rev-vdW-DF2 predicts that the band of the Mo-O stretch of O bonded to Mo (one mode per cell) at the reacting site after the step O-MoOCl3* + H2O → O-MoOCl2(OH)* + HCl (earlier: MoOCl4 binds at O-H and loses Cl as HCl) on α-cristobalite SiO2(101) with 4.9 single silanols per nm² (1.6 nm² cell) (remark: not checked against measurements; the product may have lower forms) has an out-of-plane IR intensity per cell of 66 km/mol.